regular Si-O bond near the interface of SiO₂ on Si₀.₅Ge₀.₅(001) strained to Si, 0.8 Å into the amorphous SiO2 from interface 1, total charge 0, reaction: Si-O + H2 → Si-H + H-O by r2SCAN (remark: one path at one site in one model; only H's modes are counted; not checked against measurements) → zero-point correction to the forward barrier (with hydrogen) 0.127 eV, zero-point correction to the forward barrier (with deuterium) 0.090 eV, zero-point correction to the reverse barrier (with hydrogen) -0.109 eV, zero-point correction to the reverse barrier (with deuterium) -0.077 eV, zero-point correction to the reaction energy (with hydrogen) 0.236 eV, zero-point correction to the reaction energy (with deuterium) 0.167 eV